{"compound": "bare (0001) face of ruthenium", "system": "reaction Hf(NMe2)4 → C8H23HfN4* + H* (by C-H scission; Hf(NMe2)4 = tetrakis(dimethylamido)hafnium) at a full inhibitor layer of 1,3-diisopropylimidazol-2-ylidene (bound by IiPr → C9H15N2* + ½ H2; 1.9 per nm²), surface cell area 1.57 nm²", "method": "optB88-vdW//r2SCAN+rVV10", "remark": "not checked against measurements; a product has no bond to the surface, and might desorb", "reaction energy from the separated reactants to the adsorbed products [eV]": -0.03}
{"compound": "bare W(110)", "system": "reaction SiH2(NEt2)2 → SiH(NEt2)2* + H* (SiH2(NEt2)2 = bis(diethylamino)silane) at a full inhibitor layer of aniline (bound by aniline → C6H6N* + ½ H2; 2.7 per nm²), 1.48 nm² cell", "method": "r2SCAN+rVV10", "remark": "not checked against measurements", "reaction energy from the separated reactants to the adsorbed products [eV]": -0.78}
{"compound": "OH-terminated α-cristobalite SiO2(101) (single silanols, 4.9 OH/nm²)", "system": "reaction O-H* + HfCl4 → O-HfCl3* + HCl at a full inhibitor layer of (dimethylamino)trimethylsilane (bound by SiMe3(NMe2) + H* → SiC3H9* + C2H7N; 2.5 per nm²), less one molecule per cell,, surface cell area 1.63 nm²", "method": "rev-vdW-DF2//r2SCAN+rVV10", "remark": "not checked against measurements", "ΔE_rxn (separated reactants → separated products) [eV]": -0.06}
{"compound": "clean TiN(100)", "system": "reaction Ru(tmm)(CO)3 → Ru(tmm)(CO)2* + CO* (Ru(tmm)(CO)3 = tricarbonyl(trimethylenemethane)ruthenium) at a full inhibitor layer of imidazole (bound by imidazole → C3H3N2* + ½ H2; 3.9 per nm²), less one molecule per cell,, surface cell area 1.78 nm²", "method": "rev-vdW-DF2//r2SCAN+rVV10", "remark": "not checked against measurements; the inhibitors move aside, over an unknown barrier", "reaction energy from the separated reactants to the adsorbed products [eV]": -0.76}
{"compound": "non-crystalline HfO2 with 6.7 surface OH groups per square nanometer", "system": "reaction O-H* + ZnEt2 → O-ZnEt* + C2H6 (ZnEt2 = diethylzinc), surface cell area 1.19 nm²", "method": "rev-vdW-DF2//r2SCAN+rVV10", "remark": "not checked against measurements; one patch of a glass that a learned potential made", "reaction energy from the separated reactants to the adsorbed products [eV]": -1.87, "ΔE_rxn (separated reactants → separated products) [eV]": -1.64, "reaction energy between isolated reactants and isolated products, surface annealed [eV]": -1.72, "product desorption energy [eV]": 0.23}
{"compound": "native oxide of molybdenum, modeled as amorphous MoO3 with 4.1 OH per nm²", "system": "reaction O-H* + Ru(EtCp)2 → O-Ru(EtCp)* + EtCpH (Ru(EtCp)2 = bis(ethylcyclopentadienyl)ruthenium) at a full inhibitor layer of ethanol (bound by EtOH + OH* → C2H5O* + H2O; 3.4 per nm²), less one molecule per cell,, surface cell area 1.46 nm²", "method": "optB88-vdW//r2SCAN+rVV10", "remark": "not checked against measurements; one patch of a glass that a learned potential made", "reaction energy from the separated reactants to the adsorbed products [eV]": -1.27}
{"compound": "bare (111) face of copper", "system": "reaction [C6H6N]* + CoCp(CO)2 → C5H5* + [C6H6N]Co(CO)2 (CoCp(CO)2 = dicarbonyl(cyclopentadienyl)cobalt) at a full inhibitor layer of aniline (bound by aniline → C6H6N* + ½ H2; 5.4 per nm²), less one molecule per cell,, surface cell area 1.48 nm²", "method": "optB88-vdW//r2SCAN+rVV10", "remark": "not checked against measurements", "ΔE_rxn (separated reactants → separated products) [eV]": 1.77}
{"compound": "Si(100)-(2×1), with one H on each dimer atom, carrying the product of Mo(MeCp)(CO)2(NO) → Mo(MeCp)(CO)(NO)* + CO", "system": "reaction MoH(MeCp)(CO)(NO)* + H2 → MoH2(CO)(NO)* + MeCpH, surface cell area 1.18 nm²", "method": "rev-vdW-DF2//r2SCAN+rVV10", "remark": "not checked against measurements; other bonds change too", "reaction energy from the separated reactants to the adsorbed products [eV]": 1.31, "product desorption energy [eV]": 1.80}